First-principles data

| Crystal | System | Theory | Remark | Result |
|---|---|---|---|---|
| slab model of the orthorhombic Pca21 HfO2 (100) surface (free-standing, 6 cation layers) | top and bottom surfaces each with 4 adsorbed H2O per 25 Å² cell, polar direction c | one-shot HSE06 on r2SCAN+rVV10 orbitals and geometries | not checked against measurements; some molecules are loosely bound and turn easily; sensitive to the arrangement of H; the k-mesh can miss a band edge | mean IE of the two faces 6.50 eV; electron affinity E_vac − EC (avg. of both sides) 0.94 eV; theoretical band-gap energy (counting any surface states) 5.57 eV |
| slab model of the orthorhombic Pca21 ZrO2 (011) surface (free-standing, 8 cation layers) | bulk polarization along c, pristine surfaces, named by the polarization of the unrelaxed slab | r2SCAN+rVV10 | not checked against measurements; the film left that phase as it relaxed, and what it became depends on the search; the k-mesh can miss a band edge | ionization energy at the positive polar face 6.19 eV; IP (P⁻ surface) 6.19 eV; electron affinity χ of the positively poled surface 2.05 eV; electron affinity (negative polarization face) 2.05 eV; theoretical band-gap energy (counting any surface states) 4.14 eV |
| freestanding Hf0.5Zr0.5O2 membrane with (100) faces and 6 cation layers, derived from the monoclinic P21/c polymorph | hafnium planes alternating with zirconium planes, each surface carrying 2 NH in place of 2 O per 27 Å² cell | r2SCAN+rVV10 | the same calculation in HSE06 missed its lab check; sensitive to the arrangement of H; the k-mesh can miss a band edge | E_vac − E_VBM(bulk) averaged over both surfaces 6.15 eV |